First-principles data

We ran r²SCAN on PbCu3TeO7 (Pnma) and found that its energy of formation is -0.97 eV per atom.